DFT results

C7H19CoN12 (P-1) by r2SCAN+rVV10 shifted to the HSE06 gap -> refractive index at long wavelengths 1.80, electronic permittivity 3.24, refractive index at 589 nm 1.85, birefringence at long wavelengths 0.185, birefringence at 589 nm 0.213, Abbe number 21
Sr2TbRuO6 (#14) by r2SCAN shifted to the HSE06 gap -> refractive index at long wavelengths 2.21, electronic permittivity 4.88, refractive index at 589 nm 2.34, birefringence at long wavelengths 0.021, birefringence at 589 nm 0.046, onset of direct absorption at 1 per μm 2.92 eV